DFT results

* La₂BeB₇ (space group P4bm): r2SCAN meta-GGA V/N 11.8 A^3/atom
* BaLaTi2O5N (space group Pmc21), (100) surface: r2SCAN meta-GGA surface formation energy 0.93 J/m2